Calculated properties

Formula, Space group, Theory, Cell volume per atom [Å³/atom]
Mo₃Au₂N₂, P-3m1, DFT-r2SCAN, 12.9